Ru(0001) surface with a (2×2) overlayer of O in hcp hollows at 0.25 ML coverage, band of the umbrella of CH3 bonded to Pt (the lower in wavenumber of 2 such; 2 modes per cell) at the reacting site after the step Pt(MeCp)Me3 → C9H15Pt* + H* (Pt(MeCp)Me3 dissociates at a C-H bond of the ring's methyl), cell area 1.0 nm²
functional: r2SCAN+rVV10
remark: not checked against measurements; the product may have lower forms
I_IR per cell (E ⊥ surface): 3.8 km/mol

hydroxylated α-Al2O3(0001) (15.3 bridging OH/nm²), band of the symmetric Mo-Cl stretch of Cl bonded to Mo (mixed with the motion of the slab's own bonds; skeletal bend at Mo bonded to three Cl and two O; one mode per cell) at the reacting site after the step O-MoCl4* + H2O → O-MoCl3(OH)* + HCl (earlier: MoCl5 binds at O-H and loses Cl as HCl), cell area 1.4 nm²
functional: PBEsol
remark: not checked against measurements; the product may have lower forms; less sure, as it couples to atoms that were held
I_IR per cell (E ⊥ surface): 5.9 km/mol

bare (111)-oriented Rh, band of the antisymmetric C-H stretch of CH3 bonded to two Rh (one mode per cell) at the reacting site after the step AlMe3 → AlMe2* + Me*, cell area 1.0 nm²
functional: rev-vdW-DF2
remark: not checked against measurements; the product may have lower forms
I_IR per cell (E ⊥ surface): 0.1 km/mol

amorphous SiO2 with 4.1 OH per nm², band of the symmetric Si-O stretch of O bonded to two Si (mixed with the rock of CH3 bonded to Si; motion of the slab's own bonds; 2 modes per cell) at the reacting site after the step O-H* + O-SiMe2(NMe2)* → (O)2SiMe2* + HNMe2 (earlier: SiMe2(NMe2)2 binds at O-H and loses NMe2 as HNMe2), 1.5 nm² cell
functional: PBEsol
remark: not checked against measurements; one small patch, and a learned potential made the glass; the product may have lower forms; less sure, as it couples to atoms that were held
I_IR per cell (E ⊥ surface): 20 km/mol

β-Si3N4(0001) with 6.0 NH2 and 6.0 NH per nm², band of the scissor of NH2 bonded to Si (mixed with the scissor of NH2 bonded to Hf; 3 modes per cell) at the reacting site before the step N-H* + N-Hf(NH2)3* → (N)2Hf(NH2)2* + NH3 (earlier: HfCl4 binds at N-H and loses Cl as HCl, then NH3 replaces the grafted group's Cl with NH2, releasing HCl (three times)), 1.5 nm² cell
functional: PBEsol
remark: not checked against measurements; rough, from few k-points
IR band intensity per simulation cell (sum over both field directions parallel to the surface): 59 km/mol

aminated monoclinic HfO2(001), with 3.8 bridging NH2 and 3.8 bridging OH per nm², band of the symmetric N-H stretch of NH2 bonded to two Hf (one mode per cell) at the reacting site before the step N-H* + SiMe3(NMe2) → N-SiMe3* + HNMe2, 1.1 nm² cell
functional: PBEsol
remark: not checked against measurements; rough, from few k-points
IR band intensity per simulation cell (sum over both field directions parallel to the surface): 0.3 km/mol

bare Ir(111), band of the skeletal bend at C bonded to three C and Pt (mixed with the skeletal bend at Ir bonded to C and 9 Ir; skeletal bend at CH bonded to two C, Ir and Pt; the highest in wavenumber of 3 such; one mode per cell) at the reacting site after the step Pt(MeCp)Me3 → C9H15Pt* + H* (Pt(MeCp)Me3 dissociates at a C-H bond of the ring's methyl), 1.0 nm² cell
functional: rev-vdW-DF2
remark: not checked against measurements; the product may have lower forms
I_IR per cell (E ⊥ surface): 0.0 km/mol

uncovered AlN(10-10), band of the antisymmetric C-H stretch of CH3 bonded to N (the highest in wavenumber of 3 such; one mode per cell) at the reacting site after the step Hf(NMe2)4 → Hf(NMe2)3* + NMe2*, cell area 0.9 nm²
functional: r2SCAN+rVV10
remark: not checked against measurements; the product may have lower forms
I_IR per cell (E ⊥ surface): 0.0 km/mol

hydroxylated hexagonal La2O3(0001), with 10.0 OH per nm², band of the O-H stretch of weakly hydrogen-bonded OH bonded to three La (2 modes per cell) at the reacting site after the step O-H* + MoO2Cl2 → O-MoO2Cl* + HCl, 1.2 nm² cell
functional: PBEsol
remark: not checked against measurements; one of several forms of this termination; the product may have lower forms
I_IR per cell (E ⊥ surface): 42 km/mol

clean Si(001)-(2×1) surface, band of the scissor of GeH2 bonded to Ge (mixed with the scissor of GeH2 bonded to two Ge; one mode per cell) at the reacting site after the step Ge2H6(g) → Ge2H5* + H* (at the two atoms of one dimer (bare Ge and bare Ge)), cell area 2.4 nm²
functional: PBEsol
remark: not checked against measurements; the product may have lower forms
I_IR per cell (E ⊥ surface): 0.2 km/mol

amorphous InGaZnO4 with a surface OH density of 6.9 nm⁻², band of the Zr-Cl stretch of Cl bonded to Zr (one mode per cell) at the reacting site after the step O-ZrCl3* + H2O → O-ZrCl2(OH)* + HCl (earlier: ZrCl4 binds at O-H and loses Cl as HCl), cell area 1.2 nm²
functional: PBEsol
remark: not checked against measurements; one small patch, and a learned potential made the glass; other bonds also changed, which the equation doesn't show; the product may have lower forms
I_IR per cell (E ⊥ surface): 17 km/mol

one-third dissociated H2S monolayer on zinc-blende ZnS(110) (one molecule per surface Zn, fragments SH and H), band of the wag of SH2 bonded to Zn (mixed with the rock of SH2 bonded to Zn; the lower in wavenumber of 2 such; 2 modes per cell) at the reacting site before the step S-H* + HfCl4 → S-HfCl3* + HCl, cell area 1.2 nm²
functional: r2SCAN+rVV10
remark: not checked against measurements
I_IR per cell (E ⊥ surface): 7.5 km/mol

2×1-reconstructed (100) face of germanium with each row consisting of identically oriented OH–Ge–Ge–H dimers, band of the antisymmetric Si-C stretch of CH3 bonded to Si (mixed with the rock of CH3 bonded to Si; one mode per cell) at the reacting site after the step O-H* + SiMe3(NMe2) → O-SiMe3* + HNMe2, cell area 1.3 nm²
functional: r2SCAN+rVV10
remark: not checked against measurements; the product may have lower forms
I_IR per cell (E ⊥ surface): 0.4 km/mol

bare (110)-oriented Mo, band of the torsion of CH3 bonded to three Mo (one mode per cell) at the reacting site after the step InMe3 → InMe2* + Me*, cell area 1.1 nm²
functional: PBEsol
remark: not checked against measurements; the product may have lower forms
I_IR per cell (E ⊥ surface): 0.1 km/mol

bare Cu(111), band of the rock of CH3 bonded to Si (the highest in wavenumber of 3 such; 3 modes per cell) at the reacting site after the step SiMe3(NMe2) → SiMe3* + NMe2*, 0.9 nm² cell
functional: r2SCAN+rVV10
remark: not checked against measurements; the product may have lower forms
I_IR per cell (E ⊥ surface): 41 km/mol

bare GaN(10-10), band of the antisymmetric Si-C stretch of CH3 bonded to Si (mixed with the rock of CH3 bonded to Si; the higher in wavenumber of 2 such; 2 modes per cell) at the reacting site after the step SiMe3(NMe2) → SiMe3* + NMe2*, 1.0 nm² cell
functional: rev-vdW-DF2
remark: not checked against measurements; the product may have lower forms
I_IR per cell (E ⊥ surface): 0.0 km/mol